Simulation summary

Al1 As2 Ga1 In2 N2 [Pmm2, #25], periodic 2/2 multilayer; BLYP; density of states N(E) averaged over approximately E<sub>F</sub> ± 0.4 eV 0.242 states/eV per atom
Co2 Ge3 Ni2 Si1 [P1, #1], periodic 2/2 multilayer; vdW-DF-cx; density of states N(E) averaged over approximately E<sub>F</sub> ± 0.4 eV 0.396 states/eV per atom